| Crystal | Space group | Theory | Zinc 3d occupation number per atom | DOS-weighted average of E − E_F over occupied Zn 3d states [eV] | Aluminum 3p occupation number per atom | DOS-weighted average of E − E_F over occupied Al 3p states [eV] |
|---|---|---|---|---|---|---|
| La₂Ag₃Zn₄Al | P-4m2, No. 115 | r²SCAN | 10 | -7.41 | 2.9 | -2.42 |